First-principles data

crystal  symmetry  case  theory  remark  result
Ba2CdAsBi  Cmc2_1  (110) surface, 18.3 Å thick  DFT (r2SCAN)  -  electron affinity χ 2.02 eV
AuSnSb  P2_13  germanium substitutional on antimony (GeSb), 1 of 8 replaced  hybrid DFT (HSE06)  -  density of electronic states g(E) within roughly 0.4 eV on either side of the Fermi level 0.328 states/eV per atom
La4FeNiO8  C2/m  -  hybrid DFT (HSE06)  -  total magnetic moment per atom 0.29 μB/atom
LaYBi2  R-3m  (11-20) surface, 9.1 Å film  DFT-PBEsol  -  density of electronic states g(E) within roughly 0.2 eV on either side of the Fermi level 0.304 states/eV per atom
Pt2S3Se  C2/m  freestanding sheet, 1-layer slab  SevenNet-0+D3(BJ) (machine-learned potential)  -  cleavage energy 0.64 J m⁻²
HfZr2TiSi8  Amm2  -  DFT (r2SCAN)  -  density of electronic states g(E) within roughly 0.4 eV on either side of the Fermi level 0.275 states/eV per atom
Mg2Ga4SnGeN8  Amm2  -  DFT (r2SCAN)  -  energy at which optical absorption first reaches 10 per micrometre 3.392 eV; reflectance at 589 nm 18.68 %; real refractive index (589 nm) 2.509; imaginary refractive index (589 nm) 0.167; real refractive index (193 nm) 2.523; imaginary refractive index (193 nm) 1.222
BaRhAl6  P4/mmm  neutral barium vacancy (VBa), 32 atoms per supercell  SCAN+rVV10  -  density of electronic states g(E) within roughly 0.4 eV on either side of the Fermi level 0.402 states/eV per atom
RhPt2Sn4  R-3m  (10-11) surface, 3.6 Å thick  r²SCAN+SOC  doubtful: the k-mesh, or the interpolation on it, may be too coarse  E_vac − E_F 4.46 eV
Ti2V2W3  R-3m  -  PET-OMat-S (machine-learned potential)  -  bulk elastic modulus 195 GPa
K2CdGeO4  I-4  -  hybrid DFT (HSE06)  -  E_f -1.63 eV/atom
MgSc4Cu5  P4/mmm  neutral Mg vacancy, 40-atom cell, from the pure elements  SCAN+rVV10  doubtful: it includes the strain energy of another functional's geometry  formation energy 2.20 eV